Simulation summary

With optB88-vdW//rev-vdW-DF2, we obtain for a CN adlayer on Al-terminated tetragonal D0₂₃ ZrAl3(110) (lateral cell area: 1.47 nm²) (remark: not checked against measurements; the surface itself rearranges; at best metastable in rev-vdW-DF2; may be far too high, as forms that rebuild the surface were set aside) a mean energy of formation per adspecies at a surface density of 10.2 nm⁻², relative to CH4(g), NH3(g) and H2(g) of 2.00 eV. With r2SCAN+rVV10//rev-vdW-DF2, we obtain for an adlayer of dmap on Al/Cu-terminated θ-CuAl2(101) (1.41 nm² cell, dmap: 1-dimethylamino-2-propoxide) (remark: not checked against measurements; the surface itself rearranges; at best metastable in rev-vdW-DF2; lies above a mixture of thinner and denser layers in rev-vdW-DF2) an integral formation energy per adsorbate at 2.8 nm⁻² coverage, vs. CH4(g), H2O(g), NH3(g) and H2(g) of 3.66 eV. Calculations on O-covered RuAl(110) surface with Al/Ru termination (atomic O adlayer) (lateral cell area: 1.01 nm²) with optB88-vdW//rev-vdW-DF2 (remark: not checked against measurements; the surface itself rearranges; lies above a mixture of thinner and denser layers in rev-vdW-DF2; may be far too high, as forms that rebuild the surface were set aside) yield an adsorbate formation energy averaged over the layer, 13.8 nm⁻², with the chemical potential set by O2(g) of -3.11 eV. Calculations on CH3C* on Al/Cu-terminated η2-CuAl(001) (b < c < a) (lateral cell area: 1.23 nm²) with optB88-vdW//rev-vdW-DF2 (remark: not checked against measurements; the surface itself rearranges) yield an average formation energy per adsorbate with respect to CH4 and H2 gases, 4.9 adsorbates/nm² of 2.10 eV, an average formation energy per adsorbate with respect to CH4 and H2 gases, 5.7 adsorbates/nm² of 2.19 eV, an average formation energy per adsorbate with respect to CH4 and H2 gases, 8.1 adsorbates/nm² of 2.37 eV and an average formation energy per adsorbate with respect to CH4 and H2 gases, 8.9 adsorbates/nm² of 2.55 eV. Calculations on O adlayer on the Rh(100) surface (lateral cell area: 1.16 nm²) with RPBE//rev-vdW-DF2 (remark: the surface itself rearranges; may be far too high, as forms that rebuild the surface were set aside) yield an adsorbate formation energy averaged over the layer, 13.8 nm⁻², with the chemical potential set by O2(g) of -1.03 eV, an adsorbate formation energy averaged over the layer, 16.3 nm⁻², with the chemical potential set by O2(g) of -0.86 eV and an adsorbate formation energy averaged over the layer, 17.2 nm⁻², with the chemical potential set by O2(g) of -0.74 eV. Calculations on an adlayer of Cp on Si/Ti-terminated C54-TiSi2(131) (axes a < b < c) (lateral cell area: 1.84 nm²) with rev-vdW-DF2 (remark: not checked against measurements) yield an average formation energy per adsorbate with respect to CH4 and H2 gases, 3.8 adsorbates/nm² of 4.86 eV and an average formation energy per adsorbate with respect to CH4 and H2 gases, 4.3 adsorbates/nm² of 5.15 eV. Calculations on an adlayer of Cp on Al-terminated NiAl(100) (1.49 nm² cell) with optB88-vdW//rev-vdW-DF2 (remark: not checked against measurements; a forced packing, past saturation) yield an average formation energy per adsorbate with respect to CH4 and H2 gases, 5.4 adsorbates/nm² of 5.19 eV.